Si-site-doped SiGe (F-43m) with 7.3×10²⁰ Sb atoms per cm³ (3.12% of that sublattice), ordered alloy, neutral dopants in a periodic supercell, undoped r2SCAN lattice parameters, without SOC / TASK on r2SCAN geometries (remark: not checked against measurements) / Fermi level referenced to the CBM in the charged, jellium-compensated undoped cell with as many conduction electrons 0.239 eV
α-quartz silicon dioxide, arsenic-phosphorus pair (AsSi–PSi), charge +1, spin 1/2, about C1 symmetry, nucleus: P with 4 O at 1.52 to 1.54 Å, part of the defect, 3.14 Å from the atom with the most spin / PBEsol on HSE06 geometries (remark: this charge is never the stable one) / integrated spin magnetization in the atom's Voronoi volume 0.010 electrons
bare (0001) face of ruthenium, tricarbonyl(trimethylenemethane)ruthenium adsorbed on a full inhibitor layer of methanethiol (bound by MeSH → CH3S* + ½ H2; 6.3 per nm²), 1.57 nm² supercell, gas pressure 10 Pa / transition-state theory on rev-vdW-DF2//r2SCAN+rVV10 (remark: not checked against measurements; with estimated vibrations) / log10(equilibrium coverage) of the molecularly adsorbed species at 250 °C, as a fraction of sites and with reactions neglected -11.7
In2O3 in the amorphous phase, In atom (neighbours O at 2.17, 2.18, 2.20, 2.24 and 2.26 Å; nearest metal In at 3.17 Å; 1.98 Å from the defect) at an O vacancy (charge +1; the missing O was bonded to 3 In; nearest metals In at 1.9 Å, In at 2.0 Å, In at 2.9 Å, In at 3.6 Å and In at 3.7 Å) / HSE06 on r2SCAN geometries (remark: not checked against measurements; a learned potential made the glass; it may ionize in a larger cell; this method's Ga and In couplings were 30 to 70% too small in two measured radicals; the isotropic part lacks core polarization; this form is never the stable one in HSE06) / isotropic part of the ¹¹⁵In hyperfine tensor 1460 MHz / ¹¹⁵In HFCC (smallest-magnitude principal component) 1419 MHz / principal value of A(¹¹⁵In) with the second-largest magnitude 1422 MHz / ¹¹⁵In hyperfine coupling tensor principal component (largest in magnitude) 1539 MHz